Calculated properties

Within HISS, intermetallic Ir₂Ni [P3̄m1] (+2% uniaxial strain along [11-20], other dimensions held) is found to have a calculated energy band gap of 0.00 eV. Within r2SCAN+rVV10, intermetallic TaNbCo [Fmmm] is found to have a calculated energy band gap of 0.00 eV. 2H-MoTe2 [P63/mmc] (-3% biaxial strain in the (0001) plane) was studied in rev-vdW-DF2, where its calculated energy band gap equals 0.59 eV. In the lab, unstrained MoTe2 (P63/mmc) shows a band gap of 1.0 eV (single crystal, resistivity versus temperature). Within GW (G0W0 from r2SCAN), ordered GaP₀.₂As₀.₈ [I4̄m2] is found to have a calculated energy band gap of 1.74 eV. In experiments on GaP0.2As0.8 (alloy, F-43m), the band gap is 1.65 eV (300 K, direct, electroreflectance). Within HSE12s, intermetallic Lu₃Al [Pm3̄m] (on the lattice of La3Al) is found to have a calculated energy band gap of 0.00 eV. Within DFT-HSE06, RbSrBiBr₆ (rubidium strontium bismuth bromide) [P312] is found to have a calculated energy band gap of 4.52 eV. CdMgTe2 [Pmm2] was studied in DFT-r2SCAN, where its calculated energy band gap equals 1.95 eV. Within mBEEF, ordered Ba₀.₂₅Sr₀.₅Ca₀.₂₅Te [P2/m] is found to have a calculated energy band gap of 2.34 eV.